DFT results

TiNb2TaC4 (P4/mmm), neutral C-site vacancy (V_C) (next to 4 Nb and 2 Ta), 32-atom cell, from the pure elements by r2SCAN meta-GGA (remark: doubtful) -> E_form 0.4 eV
Y5Sc3Sb8 (R-3m), neutral Sb vacancy (next to 2 Sc and 4 Y), 32-atom cell, from the pure elements by HSE06 hybrid DFT (remark: doubtful: it includes the strain energy of another functional's geometry) -> E_form 3.3 eV
ordered Ba0.5Ca0.5IrN (P-4m2), neutral N self-interstitial (N_i), 24-atom cell, from the pure elements by r2SCAN meta-GGA -> E_form 1.3 eV
PbSn2S3 (P-1), neutral S-site vacancy (V_S) (site 1 of 3), 36-atom cell, from the pure elements by vdW-DF-C09 (remark: doubtful: it includes the strain energy of another functional's geometry) -> E_form 2.3 eV
CrCo7 (Fm-3m), neutral Cr antisite on the Co site (Cr_Co) (next to 10 Co and 2 Cr), 32-atom cell, Cr-rich by PET-OMat-S (machine-learned potential) -> E_form 0.4 eV
MgTi2FeIr2Ga2 (P-4m2), neutral Ti antisite on the Ga site (Ti_Ga), 32-atom cell, from the pure elements by MACE-MPA-0 (machine-learned potential) -> E_form 0.2 eV
alpha-Y2NCl3, neutral Cl-site vacancy (V_Cl) (8-fold site), 24-atom cell, from the pure elements by r2SCAN+rVV10 (remark: doubtful) -> E_form 4.9 eV
La4In2O (I4/mmm), neutral La-site vacancy (V_La) (next to 2 O), 35-atom cell, from the pure elements by MACE-MPA-0 (machine-learned potential) -> E_form 1.2 eV
Zr5Sn3N (P63/mcm), neutral Zr vacancy (8-fold site), 36-atom cell, from the pure elements by r2SCAN+SOC (remark: doubtful: it includes the strain energy of another functional's geometry) -> E_form 1.9 eV
Nb2Mo3Si10 (Fmmm), neutral Si-on-Mo antisite (site 1 of 2), 45-atom cell, from the pure elements by HSE06 hybrid DFT (remark: doubtful: it includes the strain energy of another functional's geometry) -> E_form 4.2 eV
TaNb2N3 (Imm2), neutral Ta-site vacancy (V_Ta), 24-atom cell, from the pure elements by HSE06 hybrid DFT (remark: doubtful: it includes the strain energy of another functional's geometry) -> E_form 4.8 eV
YZnAsO (R-3m), neutral Y-site vacancy (V_Y), 32-atom cell, from the pure elements by GGA-PBEsol -> E_form 6.4 eV
MgScIr4Ga2 (P4/mmm), neutral Ga antisite on the Mg site (Ga_Mg), 32-atom cell, from the pure elements by optB88-vdW (remark: doubtful: it includes the strain energy of another functional's geometry) -> E_form -0.2 eV
NbWTi2C4 (R-3m), neutral W antisite on the Nb site (W_Nb), 32-atom cell, from the pure elements by AM05 (remark: doubtful: it includes the strain energy of another functional's geometry) -> E_form 1.1 eV
PbCdBr2I2 (C2/m), neutral Br antisite on the I site (Br_I), 36-atom cell, from the pure elements by vdW-DF2 (remark: doubtful: it includes the strain energy of another functional's geometry) -> E_form -0.4 eV
CaPd2GeSi (P4/nmm), neutral Ca vacancy, 30-atom cell, from the pure elements by GGA-PBEsol -> E_form 3.5 eV